We ran PBEsol on rescaled r2SCAN geometries on a freestanding (001) thin film (t = 1.78 nm) of Si2Ti (#63) (10-layer slab) (remark: this method missed its lab check on elements' work functions) and found that its work function is 4.50 eV. We ran PBEsol on a freestanding (100) thin film (t = 1.73 nm) of Ni (#225) (10-layer slab) (remark: this method missed its lab check on elements' work functions) and found that its work function is 5.05 eV.